{"compound": "native oxide of Co metal (wurtzite CoO(0001) model, 5.7 bridging OH groups per nm²)", "system": "reaction Mo(CO)6 → Mo(CO)5* + CO, 1.40 nm² surface unit cell, gas-phase pressure of 10 Pa", "method": "transition-state theory on r2SCAN+rVV10", "remark": "this method missed its lab check on sticking probabilities", "base-10 logarithm of the per-site net rate in s⁻¹ at 150 °C, assuming no competing reactions": -4.2, "base-10 logarithm of the per-site net rate in s⁻¹ at 250 °C, assuming no competing reactions": -3.6, "base-10 logarithm of the per-site net rate in s⁻¹ at 350 °C, assuming no competing reactions": -3.2, "base-10 logarithm of the per-site net rate in s⁻¹ at 450 °C, assuming no competing reactions": -2.8}
{"compound": "Al", "space_group": "Fm-3m", "system": "interstitial oxygen atom, p(O2) = 1 bar, compound formation neglected", "method": "RPBE on rescaled r2SCAN geometries", "remark": "the same calculation in r2SCAN missed its lab check on heats of solution; beyond the dilute limit, so only a formal value", "log₁₀ solubility of O (O/host atomic ratio) at 100 °C": 35.0, "log₁₀ solubility of O (O/host atomic ratio) at 400 °C": 17.4, "log₁₀ solubility of O (O/host atomic ratio) at 800 °C": 9.3}
{"compound": "outward O diffusion at the Si-terminated (112) surface of tetragonal WSi2", "system": "1.2 oxygen atoms per square nanometer, reaching the best surface site from the best buried site no deeper than 2.15 Å", "method": "r2SCAN+rVV10 + harmonic transition-state theory on rescaled rev-vdW-DF2 geometries and vibrations", "remark": "not checked against measurements; a host atom moved far off its site; almost no barrier, so only a formal rate", "log₁₀[k(200 °C)/s⁻¹]": 12.8, "log₁₀[k(300 °C)/s⁻¹]": 12.8, "log₁₀[k(400 °C)/s⁻¹]": 12.9}
{"compound": "silicon impurity at the CSL Σ9 (114)[1-10] symmetric tilt boundary in fcc rhodium", "system": "A = 1.23 nm² per solute", "method": "PBEsol", "remark": "the same calculation in r2SCAN missed its lab check", "E_seg at the most favorable segregation site, relative to a substitutional site in bulk Rh (negative if bound) [eV]": -0.42}
{"compound": "Si", "system": "nitrogen-bismuth pair (N(i)–Bi(Si)), charge +2, atom: Bi with 4 Si at 2.64 to 2.77 Å, part of the defect", "method": "r2SCAN ΔSCF", "remark": "such values missed their lab check, which had only other elements; one k-point can split like atoms by about 0.3 eV; the frozen core may make Bi's shifts too large", "initial-state contribution to the Bi 4f core-level shift relative to substitutional Bi on the Si site in charge state +1 [eV]": 0.33}
{"compound": "Cu2O(100) model of the Cu native oxide, with 5.6 bridging OH sites per nm²", "system": "ethanol adsorbed, simulation cell cross-section 1.43 nm²", "method": "rev-vdW-DF2//r2SCAN+rVV10", "remark": "not checked against measurements", "molecular ΔE_ads (negative for binding) [eV]": -0.67}
{"compound": "hydrogen-covered silicon (001)-2×1 surface with a single germanium atom in the nearest like top-layer site without a bond to the reaction site", "system": "reaction H* + H* → H2(g) (recombinative desorption) at neighbouring atoms of two dimers in one row (Si-H and Si-H), periodic surface cell, 2.36 nm²", "method": "transition-state theory on RPBE//r2SCAN+rVV10", "remark": "r2SCAN+rVV10 missed its lab check on barriers", "base-10 logarithm of the barrier-crossing rate constant in s⁻¹ at 400 °C": -1.5, "base-10 logarithm of the barrier-crossing rate constant in s⁻¹ at 600 °C": 2.1, "base-10 logarithm of the barrier-crossing rate constant in s⁻¹ at 800 °C": 4.3, "base-10 logarithm of the barrier-crossing rate constant in s⁻¹ at 1000 °C": 5.9}
{"compound": "substitutional P (on Ti) at the (113) twin interface in Strukturbericht C54 TiSi2", "system": "solute density 1.4 per nm², axis labels chosen so that a < b < c", "method": "LAK + Landauer transport", "remark": "the same calculation in r2SCAN missed its lab check on pure metals' clean boundaries; may not be converged", "solute-induced increase in specific grain boundary resistance [fΩ m²]": 0.5, "resistance-area product [fΩ m²]": 2.16, "average reflection probability R [%]": 56.6, "Landauer conductance per unit area [×10¹⁵ S/m²]": 0.2622}
{"compound": "S at the Rh(111)/TaN(0001) coincidence interface with N-terminated WC-type TaN", "system": "1 solute per 1.00 nm², 16:13 surface unit cell match, twist angle 13.9°, TaN strain 1.5% and 1.5%", "method": "r2SCAN", "remark": "not checked against measurements; an idealized interface, with no sites tried inside the TaN", "E_seg at the most favorable segregation site, relative to a substitutional site in bulk Rh (negative if bound) [eV]": -1.30}
{"compound": "InHCl → InCl + H (gas phase)", "method": "CCSD(T)//ωB97X-D3(BJ)", "remark": "not checked against measurements", "dissociation energy at 0 K [eV]": 0.72}
{"compound": "SiH2N(CH3)2 dissociation into N(CH3)2 and SiH2 on the Si-terminated (011) surface of PtSi (lattice axes b < a < c)", "method": "r2SCAN+rVV10//rev-vdW-DF2", "remark": "the same calculation in rev-vdW-DF2 missed its lab check", "activation energy from the adsorbed reactant [eV]": 0.63}
{"compound": "SiO2 on 4H-SiC(0001) and (000-1) (model 3)", "system": "Si atom (bonded to 4 C at 1.83 to 1.89 Å; 1.8 Å from the defect's centre; 1.4 Å into the 4H-SiC from the interface at the C face (000-1) of 4H-SiC) at a C dangling bond (backed by three Si) (charge 0; spin moment 1 μB; 1.0 Å into the 4H-SiC from the interface at the C face (000-1) of 4H-SiC) in a stack", "method": "HSE06 ΔSCF", "remark": "atoms' shifts narrowly missed their lab check; one small model of the interface; the mean of any spin-split line; the frozen core made Si's shifts 12% too large in test molecules", "Si 2p binding energy shift with respect to the average in the interior of defect-free 4H-SiC [eV]": -0.20}
{"compound": "interstitial O in amorphous In-Ga-Zn oxide (In:Ga:Zn = 1:4:1)", "system": "charge -2, as an oxide ion, with O bonded to In at 2.12 Å, In at 2.15 Å, In at 2.21 Å", "method": "r2SCAN", "remark": "a learned potential made the glass", "wavenumber of the highest harmonic normal mode of the defect in a frozen host [1/cm]": 516, "Bader effective charge of that O [e]": -1.31}
{"compound": "LaI2", "space_group": "I4/mmm", "system": "r2SCAN structure", "method": "PBEsol", "remark": "without dispersion, so weakly bound layers or chains may lie too far apart", "specific Sharvin conductance, (001) plane [×10¹⁵ S/m²]": 0.0373, "specific Sharvin conductance, (100) plane [×10¹⁵ S/m²]": 0.218, "specific Sharvin conductance, (110) plane [×10¹⁵ S/m²]": 0.241, "specific Sharvin conductance, (101) plane [×10¹⁵ S/m²]": 0.211, "specific Sharvin conductance, (111) plane [×10¹⁵ S/m²]": 0.237}
{"compound": "reaction Ru(C6H6)(chd)* → Ru(cyclo[CH2CHCHCHCHCH])(C6H6)* + H* on Ru(0001) precovered with 3.8 NH per nm²", "system": "1.59 nm² cell, chd: 1,3-cyclohexadiene", "method": "RPBE//rev-vdW-DF2", "transition-state destabilisation relative to the clean surface, both energies referenced to the gas (positive = less stable) [eV]": 0.47}
{"compound": "separation of Ge(SiH3)⁺ into Ge⁺ and SiH3 fragments in vacuum", "method": "ωB97M-V//ωB97X-D3(BJ)", "remark": "not checked against measurements", "D(0 K) [eV]": 2.57}
{"compound": "the reaction Mo(NH3)I* → MoI* + NH3* on Mo/N-terminated β-Mo2N(001)", "method": "harmonic transition-state theory on RPBE//rev-vdW-DF2", "remark": "the program warned about an electronic state", "log10 k_b (s⁻¹ per site, unit coverages) at 300 °C": 7.9}
{"compound": "gas-phase reaction HfCp2Cl2 + Si(NH2)4 → Hf(NHSi(NH2)3)CpCl2 + CpH", "system": "second reactant: a molecular model of an amino group; surface modeled: silicon nitride", "method": "r2SCAN-D4//ωB97X-D3(BJ)", "remark": "not checked against measurements; another of the model's groups binds in the highest saddle, which may lie too low", "activation enthalpy at 298 K relative to the separated reactants on the singlet surface [kJ mol⁻¹]": 54.7}
{"compound": "3C-SiC", "system": "boron incorporated on the silicon sublattice, q = -1, n_def = 1 × 10²⁰ cm⁻³, no scattering by free carriers", "method": "r2SCAN + T-matrix and Boltzmann transport", "remark": "this method missed its lab check on dopants that give free carriers; the defect's scattering is probably a little low", "LTC at room temperature with a 20 nm boundary MFP [W/(m K)]": 34.0, "LTC at room temperature with a 100 nm boundary MFP [W/(m K)]": 93.9, "LTC at room temperature with a 1000 nm boundary MFP [W/(m K)]": 219}
{"compound": "the gas-phase dissociative electron attachment e⁻ + BCl2(NH2) → BCl(NH2) + Cl⁻", "method": "PBE0-D3(BJ)//ωB97X-D3(BJ)", "remark": "not checked against measurements", "thermodynamic energy threshold E_thr at 0 K [eV]": 1.58}
{"compound": "hydroxylated anatase TiO2 (001) facet with 4.7 singly coordinated OH groups per nm²", "system": "C atom (in C4H13N2OTi; bonded to 3 H and N; one of 4 alike) of the adsorbed product of the step O-Ti(NMe2)3* + H2O → O-Ti(NMe2)2(OH)* + HNMe2 (earlier: Ti(NMe2)4 binds at O-H and loses NMe2 as HNMe2), adsorbed at an areal density of 0.78/nm²", "method": "HSE06 ΔSCF on r2SCAN+rVV10 geometries", "remark": "its lab check passed, but had no case like this; the real surface's full reconstruction is left out; the product may have lower forms", "C 1s XPS binding energy referred to the vacuum level of the surface before adsorption and calibrated to a single measured peak [eV]": 290.82}
{"compound": "non-crystalline In–Ga–Zn oxide with [In]:[Ga]:[Zn] = 3:1:2", "system": "O atom (neighbours In at 2.06 Å (which has 5 O), In at 2.07 Å (4 O), In at 2.19 Å (6 O); 2.23 Å from the defect) at an O vacancy (charge +1; the missing O was bonded to 2 In and 1 Ga; nearest metals Ga at 1.7 Å, In at 2.1 Å, In at 2.4 Å, Ga at 3.4 Å and Zn at 3.5 Å)", "method": "r2SCAN", "remark": "not checked against measurements; a learned potential made the glass; this form is never the stable one in HSE06", "A_iso(¹⁷O) [MHz]": -43.7, "¹⁷O hyperfine coupling A_xx (smallest-magnitude principal value) [MHz]": -33.1, "intermediate-magnitude principal value of the ¹⁷O hyperfine tensor [MHz]": -33.3, "largest-magnitude ¹⁷O A-tensor principal component [MHz]": -64.7}
{"compound": "free-standing (001) slab of monoclinic (P21/c) HfO2 with 6 cation layers", "system": "surface loading of 1 H2O for every 26 Å² of each face", "method": "r2SCAN+rVV10", "remark": "not checked against measurements; sensitive to the arrangement of H; the k-mesh can miss a band edge", "E_vac − E_VBM averaged over both surfaces [eV]": 7.12, "E_ea averaged over the two sides [eV]": 2.46, "calculated bandgap energy (counting any surface states) [eV]": 4.66}
{"compound": "pristine RuAl (110) facet", "system": "C atom (bonded to H, 2 C and Ru; one of 4 alike) of intact adsorbed (benzene)(1,3-cyclohexadiene)ruthenium, adsorbed at an areal density of 1.00/nm²", "method": "RPBE ΔSCF on r2SCAN+rVV10 geometries", "remark": "its lab check passed, but had no case like this; partly dissociated, with a bond stretched by over 18%; at best metastable, as a reacted form is lower", "E_B(C 1s) (E_F = 0, calibrated to one experimental line) [eV]": 284.35}